one Ni atom on free-standing pristine monolayer MoS2 in the 1H phase, under 6% biaxial tension, at the saddle point for penetration through the sheet by r2SCAN+rVV10 → perpendicular distance from the mid-plane of the sheet 0.00 angstrom, Bader charge on the Ni atom 0.23 e, m_Hirshfeld(Ni) 0.00 Bohr magnetons, total magnetization 0 Bohr magnetons, shortest Ni-Mo distance 2.28 angstrom, shortest Ni-S distance 2.47 angstrom
one Mg atom on free-standing pristine monolayer InSe, at its deepest site by r2SCAN+rVV10 → perpendicular distance from the mid-plane of the sheet 2.04 angstrom, Bader charge on the Mg atom 1.61 e, m_Hirshfeld(Mg) 0.00 Bohr magnetons, total magnetization 0 Bohr magnetons, shortest Mg-Se distance 2.46 angstrom, shortest Mg-In distance 2.87 angstrom
one Nb atom on free-standing graphene with a six-atom hole (one ring) whose 6 rim atoms each carry one H, at the transition state for passing through by r2SCAN+rVV10 (remark: the highest hop lies on one face, not in the crossing) → perpendicular distance from the mid-plane of the sheet 1.25 angstrom, Bader charge on the Nb atom 1.19 e, m_Hirshfeld(Nb) 1.19 Bohr magnetons, total magnetization 1 Bohr magnetons, shortest Nb-H distance 1.81 angstrom, shortest Nb-C distance 2.02 angstrom
one Sb atom on free-standing pristine monolayer 1T-ZrS2, where it lands by r2SCAN+rVV10 (remark: this method missed its lab check) → perpendicular distance from the mid-plane of the sheet 2.79 angstrom
single Sn atom on freestanding 1H-MoS2 monolayer with an S divacancy formed by removing the top and bottom S atoms of one column, where the adatom comes to rest by r2SCAN+rVV10 (remark: this method missed its lab check) → perpendicular distance from the mid-plane of the sheet 2.41 angstrom
one Mn atom on free-standing pristine monolayer 1H-MoSe2, at the transition state for passing through by r2SCAN+rVV10 → perpendicular distance from the mid-plane of the sheet 1.70 angstrom, Bader charge on the Mn atom 0.58 e, m_Hirshfeld(Mn) 3.08 Bohr magnetons, total magnetization 3 Bohr magnetons, shortest Mn-Se distance 2.25 angstrom, shortest Mn-Mo distance 2.41 angstrom
single Cd atom on freestanding graphene with a double vacancy, where the adatom comes to rest by r2SCAN+rVV10 (remark: this method missed its lab check) → perpendicular distance from the mid-plane of the sheet 2.65 angstrom
one Al atom on free-standing graphene with a divacancy whose 4 rim atoms are replaced by O, where it lands by r2SCAN+rVV10 (remark: this method missed its lab check) → perpendicular distance from the mid-plane of the sheet 1.45 angstrom
one Cr atom on free-standing pristine monolayer 1T-ZrS2, at the transition state for passing through by r2SCAN+rVV10 → perpendicular distance from the mid-plane of the sheet 0.00 angstrom, Bader charge on the Cr atom 0.90 e, shortest Cr-S distance 2.35 angstrom, shortest Cr-Zr distance 2.62 angstrom, deformation energy, E_def, of the 2D sheet 3.59 eV
lone Pb atom on a substrate-free pristine 1T-HfSe2 single layer, at the saddle point for penetration through the sheet by r2SCAN+rVV10 → perpendicular distance from the mid-plane of the sheet 1.11 angstrom, Bader charge on the Pb atom 0.23 e, m_Hirshfeld(Pb) 0.00 Bohr magnetons, total magnetization 0 Bohr magnetons, shortest Pb-Se distance 2.70 angstrom, shortest Pb-Hf distance 2.83 angstrom
one lithium atom on a suspended hexagonal BN single layer with one boron monovacancy, where the adatom comes to rest by r2SCAN+rVV10 (remark: this method missed its lab check) → perpendicular distance from the mid-plane of the sheet 1.39 angstrom
one He atom on free-standing monolayer 1H-MoS2 with one Mo vacancy, in its physisorption well by r2SCAN+rVV10 → perpendicular distance to the sheet mid-plane 4.71 angstrom, lateral separation from the defect centre 0.01 angstrom, He Bader charge 0.00 e, smallest separation between the guest helium and any sulfur atom of the host sheet 3.67 angstrom, displacement of the most displaced sheet atom 0.00 angstrom, total spin moment Ms 0.00 Bohr magnetons
Al (single atom) / free-standing 1L h-BN with tetravacancy (1 B + 3 adjacent atoms missing), where the adatom comes to rest by r2SCAN+rVV10 (remark: this method missed its lab check) → perpendicular distance from the mid-plane of the sheet 1.73 angstrom
Bi adatom on free-standing graphene with a tetravacancy (one C and its three nearest neighbours removed), where the adatom comes to rest by r2SCAN+rVV10 (remark: this method missed its lab check) → perpendicular distance from the mid-plane of the sheet 1.52 angstrom
one Cu atom on free-standing monolayer h-BN with a four-atom hole (one N and its three neighbours) whose 6 rim atoms are replaced by O, where it lands by r2SCAN+rVV10 (remark: this method missed its lab check) → perpendicular distance from the mid-plane of the sheet 1.63 angstrom
Ni adatom on a free-standing 1H-WSe2 monolayer with two neighbouring V_Se2 column vacancies, top and bottom Se missing in each, at the saddle point for penetration through the sheet by r2SCAN+rVV10 → perpendicular distance from the mid-plane of the sheet 0.00 angstrom, Bader charge on the Ni atom -0.49 e, m_Hirshfeld(Ni) 0.33 Bohr magnetons, total magnetization 2 Bohr magnetons, shortest Ni-W distance 2.23 angstrom, deformation energy, E_def, of the 2D sheet 2.19 eV
single Bi atom on freestanding 1H-NbS2 monolayer with an S divacancy formed by removing the top and bottom S atoms of one column, at the saddle point for penetration through the sheet by rev-vdW-DF2 → perpendicular distance from the mid-plane of the sheet 0.41 angstrom, Bader charge on the Bi atom -0.28 e, m_Hirshfeld(Bi) 0.00 Bohr magnetons, total magnetization 0 Bohr magnetons, shortest Bi-Nb distance 2.67 angstrom, deformation energy, E_def, of the 2D sheet 2.65 eV
one Sn atom on free-standing monolayer 1T-SnS2 with two S vacancies, one in each face and as close as they can be, where it lands by r2SCAN+rVV10 (remark: this method missed its lab check) → perpendicular distance from the mid-plane of the sheet 2.47 angstrom
Zn single atom + V_S(top) + V_S(bottom), nearest pair, in free-standing 1T-PtS2 monolayer, in its most strongly bound position by r2SCAN+rVV10 → perpendicular distance from the mid-plane of the sheet 1.40 angstrom, Bader charge on the Zn atom 0.87 e, m_Hirshfeld(Zn) 0.00 Bohr magnetons, total magnetization 0 Bohr magnetons, shortest Zn-S distance 2.20 angstrom, shortest Zn-Pt distance 2.43 angstrom
one Li atom on free-standing graphene with a divacancy rebuilt as three pentagons and three heptagons, where it lands by r2SCAN+rVV10 (remark: this method missed its lab check) → perpendicular distance from the mid-plane of the sheet 1.57 angstrom
one Mo atom on free-standing pristine monolayer GaS, at its deepest site by r2SCAN+rVV10 → perpendicular distance from the mid-plane of the sheet 0.00 angstrom, Bader charge on the Mo atom 0.15 e, m_Hirshfeld(Mo) 1.25 Bohr magnetons, total magnetization 2 Bohr magnetons, shortest Mo-Ga distance 2.52 angstrom, shortest Mo-S distance 2.73 angstrom
Mg adatom on free-standing h-BN monolayer containing a four-atom nanopore (one N and its three nearest neighbours) with O in place of its 6 rim atoms, at the saddle point for penetration through the sheet by r2SCAN+rVV10 (remark: the saddle is unconfirmed) → perpendicular distance from the mid-plane of the sheet 0.00 angstrom, Bader charge on the Mg atom 0.54 e, m_Hirshfeld(Mg) 0.00 Bohr magnetons, total magnetization 0 Bohr magnetons, shortest Mg-O distance 2.55 angstrom, shortest Mg-B distance 2.95 angstrom
one Au atom on free-standing pristine monolayer 1H-MoS2, where it lands by r2SCAN+rVV10 (remark: this method missed its lab check) → perpendicular distance from the mid-plane of the sheet 3.84 angstrom
one Mo atom on free-standing graphene with a V1 defect (single C vacancy), where the adatom comes to rest by r2SCAN+rVV10 (remark: this method missed its lab check) → perpendicular distance from the mid-plane of the sheet 1.43 angstrom